Calculated properties

formula & symmetry & theory & VB effective density of states at 300 K [per cm³] & energy separation to the next valence band of the same spin [eV] & magnitude of the VBM offset between spin channels [eV] \\
\hline
MgTaMoO$_6$ & P4$_2$nm, No. 102 & r²SCAN+U & 3.9e+20 & 0.10 & 0.75 \\